DFT (r2SCAN) gives Sc3Hf (P21/m) (remark: doubtful: the average over energy may be far from the value at the Fermi level itself, and can even change the other way) an electronic DOS in a window of about ±0.4 eV centered on the Fermi energy of 1.413 states/eV per atom.
DFT-PBEsol gives ScAgCuGa (F-43m) an electronic DOS in a window of about ±0.4 eV centered on the Fermi energy of 0.367 states/eV per atom, a VRH shear modulus G of 25.94 GPa, a Hill-averaged Young's modulus of 72.23 GPa, an elastic constant C11 of 125.2 GPa, an elastic constant C12 of 105.2 GPa and an elastic constant C44 of 48.02 GPa.
Experiment gives Fe3Ga (Fm-3m) an ordered moment of 1.5 μB (for Fe, 298 K, site A). DFT-PBEsol gives D03 Fe3Ga an electronic DOS in a window of about ±0.4 eV centered on the Fermi energy of 0.992 states/eV per atom, a spin polarisation in the vicinity of the Fermi level of -24.51 % and a maximum local spin moment of 2.412 μ_B.
GFN1-xTB (tight binding) predicts that Zr2MoWSe8 (Pm) (2 + 2 superlattice) (remark: doubtful: it relaxed to a cell whose proportions differ from the given one's by over 8%) has an electronic DOS in a window of about ±0.4 eV centered on the Fermi energy of 0.650 states/eV per atom.